dried a-SiO2 substrate with strained Si exposed at the surface and free OH at 1.4 groups/nm², reaction SiH3Me → SiCH5* + H* (SiH3Me = methylsilane), 1.45 nm² cell
functional: ωB97M-V//r²SCAN+rVV10
remark: r2SCAN+rVV10 missed its lab check on barriers; one patch of a glass that a learned potential made; the slab has a lower form
activation energy Ea referenced to the adsorbed state: 0.48 eV
ΔE‡ relative to the separated reactants: 0.02 eV

otherwise clean Si(001)-(2×1) surface, reaction SiHCl* → SiCl* + H* (decomposition of an adsorbed fragment; the group's H moves to a surface Si atom that is two bonds from its site) bridging the two atoms of one dimer (Si and Si), 2.36 nm² cell
functional: HSE06-D3(BJ)//r²SCAN+rVV10
remark: r2SCAN+rVV10 missed its lab check on barriers; the path was followed in a higher electronic state
forward activation energy: 1.13 eV
reverse reaction barrier: 1.13 eV